DFT results

Crystal, Case, Method, Remark, Shortest As_ads–Pt_surf bond distance [angstrom]
AsH3 on an otherwise clean Pt(111) surface, "non-dissociative adsorption, θ = 0.94 nm⁻²", rev-vdW-DF2, "at best metastable, as a reacted form is lower in r2SCAN+rVV10", 2.36